Computed values

compound  space group  case  theory  remark  result
4H-SiC  P63mc  B on C's site next to P on Si's site, 4H polytype, charge +1, spin 1/2, on the quasi-cubic site of C and the quasi-cubic site of Si, about C1 symmetry, nucleus: Si with 4 C at 1.88 to 1.91 Å, 4.78 Å from the atom with the most spin, mean of 2 alike  HSE06 hybrid DFT  rough, as it's sensitive to the k-mesh; the isotropic part lacks core polarization  principal ²⁹Si hyperfine value (smallest in size) 3.79 MHz; principal ²⁹Si hyperfine value (middle in size) 13.9 MHz; principal ²⁹Si hyperfine value (largest in size) 14.5 MHz
CH3CH2OH* + Cl* → CH3CH2O* + HCl* over Ru(0001) at an Cl precoverage of 5.9 per nm²  -  surface cell area 1.02 nm²  rev-vdW-DF2  this method missed its lab check on clean surfaces' barriers  activation barrier from the separately adsorbed reactants 1.77 eV; reverse activation barrier from the separately adsorbed products 0.75 eV; energy of the transition state less that on the clean surface, both relative to the gas 0.44 eV
heterostructure of SiO2 on 4H-SiC with (11-20) substrate orientation  -  O atom (bonded to 3 Si at 1.71 to 1.90 Å; 2.3 Å from the defect's centre; 0.5 Å into the 4H-SiC from the interface) at a Si vacancy (charge +2; 2.2 Å into the 4H-SiC from the interface) in a stack  r2SCAN ΔSCF on HSE06 geometries  atoms' shifts narrowly missed their lab check; one small model of the interface; includes a wider rearrangement of the stack; atoms move off their sites; includes this model's interface dipole  core-level O 1s binding-energy shift (relative to the mean line inside the amorphous SiO2 without the defect) 1.68 eV
vitreous La2Si2O7  -  one H2 molecule, guest stationary in the most stable position of one cell, its centre 2.55 Å from the nearest atom of the empty glass, nearest guest–host pair H–O at 2.25 Å  r2SCAN+rVV10  a learned potential made the glass  harmonic wavenumber of the guest with the glass held still (highest mode) 4290 cm-1; harmonic wavenumber of the guest with the glass held still (2nd highest mode) 620 cm-1; harmonic wavenumber of the guest with the glass held still (3rd highest mode) 480 cm-1; harmonic wavenumber of the guest with the glass held still (4th highest mode) 420 cm-1; harmonic wavenumber of the guest with the glass held still (5th highest mode) 350 cm-1; harmonic wavenumber of the guest with the glass held still (6th highest mode) 310 cm-1
polar orthorhombic (Pca21) HfO2 with Y on 6.25% of the cation sites, Ce on 3.12% of the cation sites and compensating vacancies on 1.56% of the O sites  -  stress-free, one quasi-random Hf29Y2CeO63 cell, single domain, axis 1 the long one and 3 along the polarization as counted from fluorite  DFT (PBEsol)  not checked against measurements  elastic constant C44 82 GPa; elastic constant C55 80 GPa; elastic constant C66 113 GPa
amorphous SiO2 with 4.1 OH per nm²  -  band of the antisymmetric C-H stretch of CH3 bonded to C (mixed with the antisymmetric C-H stretch of CH3 bonded to N; 3 modes per cell) at the reacting site before the step (O)2Hf(NEtMe)2* + H2O → (O)2Hf(NEtMe)(OH)* + HNEtMe (earlier: Hf(NEtMe)4 binds at O-H and loses NEtMe as HNEtMe, then the grafted group loses NEtMe as HNEtMe to another O-H), 1.5 nm² cell  DFT (PBEsol)  not checked against measurements; one small patch, and a learned potential made the glass; rough, from few k-points  infrared intensity (per cell, summed over both in-plane directions) 40 km/mol
WOCl4 adsorbed on Si-terminated tetragonal WSi2(112) precovered with 4.8 CH3 per nm²  -  1.24 nm² cell  RPBE//rev-vdW-DF2  the same calculation in rev-vdW-DF2 missed its lab check on clean surfaces; includes a transfer of charge that depends on the cell, and is probably overstated  adsorption energy (negative if bound) -0.04 eV
dissociation of adsorbed SiBrCl into adsorbed SiBr and Cl on Mo/Si-terminated tetragonal MoSi2(110)  -  -  harmonic transition-state theory on rev-vdW-DF2  this method missed its lab check on barriers; the saddle is mainly another motion than the bond's breaking  log10 of the forward rate constant in s⁻¹ (200 °C) 10.3; log10 of the forward rate constant in s⁻¹ (300 °C) 10.7; log10 of the forward rate constant in s⁻¹ (400 °C) 11.0; log10 of the backward rate constant in s⁻¹ (300 °C, per site at unit coverages) 7.7
bare MgO(100) surface  -  reaction TiCl4 → TiCl3* + Cl* (dissociative adsorption), 1.41 nm² surface cell  HSE06-D3(BJ)//r2SCAN+rVV10  not checked against measurements  adsorption energy before reaction (negative if bound) -2.84 eV; reaction energy (from the separated reactants to the product, at the best site found) -1.08 eV
reaction TaH3Cp2* → TaH3(Cp)* + (Cp)* on N-terminated ε-TaN(10-11)  -  -  harmonic transition-state theory on RPBE//rev-vdW-DF2  an adsorbate's ring lies on the surface, and has nearly left its metal; it probably has a faster way to split  log10 of the forward rate constant in s⁻¹ (200 °C) 9.0; log10 of the forward rate constant in s⁻¹ (300 °C) 9.8; log10 of the forward rate constant in s⁻¹ (400 °C) 10.4
Cl2 adsorbed on GaN(0001), with OH on three in four of the top Ga atoms and H2O on the rest  -  coverage 0.95 per nm², intact  RPBE-D3//r2SCAN+rVV10  not checked against measurements; the slab has an unscreened polarization field; the surface is metastable, as it has a lower form  adsorption energy (negative if bound) -0.30 eV
Si-O bond cleavage of the [SiF3-OAl(OH)3]⁻ cluster (model of Al silicate) by H3PO4 (aq)  -  associative attack at 1 molar etchant, with 3 more water molecules included explicitly  r2SCAN-D4/SMD//B3LYP-D4  this method missed its lab check; includes the metal's uptake of water; the metal may hold too few waters; forms with a further bridge, which can be much lower, were left out  Gibbs energy of the reactant complex relative to the separated reactants (25 °C) -24.4 kJ/mol; Gibbs energy of the first transition state relative to the separated reactants (Si-O forms, 25 °C) 1.8 kJ/mol; Gibbs energy of the first intermediate relative to the separated reactants (adduct, 25 °C) -11.6 kJ/mol; Gibbs energy of the second intermediate relative to the separated reactants (adduct, 25 °C) 1.9 kJ/mol; Gibbs energy of the third transition state relative to the separated reactants (Si-O forms, 25 °C) 10.4 kJ/mol; Gibbs energy of the third intermediate relative to the separated reactants (adduct, 25 °C) -14.1 kJ/mol
F-43m AlSb containing 2.7×10²⁰ cm⁻³ of Ge_Sb defects (1.56% of Sb sites)  -  periodically arranged neutral impurities, cell dimensions from r2SCAN+rVV10 for the undoped crystal, no spin-orbit interaction  r2SCAN meta-GGA  not checked against measurements  Fermi level below the valence band edge (undoped host with as many holes in rigid bands) 0.110 eV; density of states at the Fermi level (undoped host with as many holes in rigid bands) 3.7e+21 per eV per cm³
β-Si3N4  -  Hg dopant on a Si site, charge -1, spin 1/2, about Cs symmetry, nucleus: Si with 4 N at 1.69 to 1.73 Å, 1.69 Å from the atom with the most spin  HSE06 hybrid DFT  the isotropic part lacks core polarization  isotropic ²⁹Si hyperfine coupling a 11.4 MHz; axial ²⁹Si hyperfine coupling b (A∥ = a + 2b) -2.26 MHz
gaseous Mo(NMe2)2  -  name: bis(dimethylamido)molybdenum  G0W0@ωB97X-D3(BJ)//ωB97X-D3(BJ)  not checked against measurements  binding energy of occupied level 19 (counted from the highest, with levels of like energy grouped) 19.7 eV; binding energy of occupied level 20 (counted from the highest, with levels of like energy grouped) 22.6 eV; binding energy of occupied level 21 (counted from the highest, with levels of like energy grouped) 26.9 eV
wurtzite-structured AlN(0001) thin film with ruthenium (0001) top and bottom electrodes shorted together  -  8 cation planes thick, hcp Ru strained to fit the film, abrupt single-domain model, with 1/3 N added for each outermost cation at its top interface  TASK on r2SCAN+rVV10 geometries  not checked against measurements; such voltages were far off in lab checks, mostly with the wrong sign  built-in voltage (top electron barrier minus bottom, at zero displacement field) -0.45 V
GaInZnO4  R3m, rhombohedral  Fe dopant on an In site, ordered structure, charge state +1, 4 unpaired electrons  r2SCAN + T-matrix  not checked against measurements; the defect's scattering is probably a little low; a charged defect's resonance can depend on the cell's size; leaves out scattering by the defect's spin or reorientation; the change in the bonds probably reaches beyond the atoms calculated; the real, disordered material conducts heat much less well  lowest resonant phonon-scattering frequency (sharp or broad, from the scattering phase shifts) 2.5 THz
RuO4 adsorbed on Ru/Si-terminated CsCl-type RuSi(110) precovered with 6.2 Cl per nm²  -  surface cell area 0.97 nm²  rev-vdW-DF2  this method missed its lab check on clean surfaces; the surface itself rearranges; the layer rearranges into a higher form than its reference, and a lower one may exist; the search may have missed a lower arrangement of the layer  adsorption energy (negative if bound) -3.91 eV; change in adsorption energy from the clean surface (positive if weaker) 0.83 eV
Al2SbAs  P-4m2, tetragonal  Co dopant on an Al site, ordered phase of the alloy  r2SCAN+rVV10 with HSE06 band edges  this method missed its lab check  highest stable charge 0.00 e; lowest stable charge -1 e
zinc-blende SiGe  -  Fe dopant on a Si site, ordered alloy, defect charge -2, spin quantum number 2, close to Td  PBEsol on HSE06 geometries  a mean over unlike nuclei or directions  net spin on all the Fe atoms 3.23 electrons; net spin on all the Ge atoms 0.45 electrons; net spin on all the Si atoms 0.32 electrons
gaseous C2Cl4  -  name: tetrachloroethylene  binary-encounter-Bethe (BEB) theory on G0W0 levels//ωB97X-D3(BJ)  not checked against measurements  total electron-impact ionization cross section at 10 eV 0.0611 Å²; total electron-impact ionization cross section at 12 eV 0.412 Å²; total electron-impact ionization cross section at 15 eV 2.24 Å²; total electron-impact ionization cross section at 20 eV 6.15 Å²; total electron-impact ionization cross section at 30 eV 11.6 Å²; total electron-impact ionization cross section at 50 eV 16.1 Å²
the reaction Pt(CH3)2(CO)2* → Pt(CH3)2(CO)* + CO* on Si-terminated PtSi(011) (axes b < a < c) precovered with 5.7 Cl per nm²  -  1.58 nm² cell  harmonic transition-state theory on optB88-vdW//rev-vdW-DF2  the same calculation in rev-vdW-DF2 missed its lab check on clean surfaces' barriers; the surface itself rearranges; may be too fast, as any rise to the separated fragments isn't counted  log10 of the forward rate constant in s⁻¹ (200 °C) 1.0; log10 of the forward rate constant in s⁻¹ (300 °C) 3.2; log10 of the forward rate constant in s⁻¹ (400 °C) 4.7
Ge dangling bond back-bonded to two Ge and one O near the Al2O3/Ge(001) interface  -  0.3 Å into the Ge from interface 2, the lower (001) face of Ge against Al2O3, total charge 0, reaction: Ge-H + HF → Ge-F + H2  r2SCAN meta-GGA  one path at one site in one model; the products have a lower arrangement; not checked against measurements  reverse barrier 0.63 eV
amorphous Ga2O3  -  O atom (bonded to 3 Ga; 3.31 Å from the defect) at an O vacancy holding one H (charge +1; as H on metal; the missing O was bonded to 3 Ga; nearest metals Ga at 1.9 Å, Ga at 2.0 Å, Ga at 2.4 Å, Ga at 2.8 Å and Ga at 3.6 Å)  r2SCAN meta-GGA  not checked against measurements; a learned potential made the glass; without the cell's charged background, about 0.2 eV higher per unit of positive charge; with the core hole its sign may differ  initial-state O 1s binding-energy shift (relative to its element's mean in the defect-free film) 1.20 eV; initial-state O 1s binding-energy shift (relative to the same atom without the defect) 0.24 eV